bare, unpassivated (001) surface of the monoclinic polymorph of HfO2, surface Hf atom (bonded to 4 O, and to O of the adsorbate; 0.7 Å below the adsorbate-free surface's top heavy atom) beside intact adsorbed AlMe2(OiPr), coverage 0.95 per nm² by r²SCAN on r²SCAN+rVV10 geometries (remark: the surface is metastable, as it has a lower form; at best metastable, as a reacted form is lower; a bond of the surface opens) => initial-state Bader charge of Hf (no core hole) 2.56 e, Bader charge on core-ionised Hf, counting the hole's positive charge 2.70 e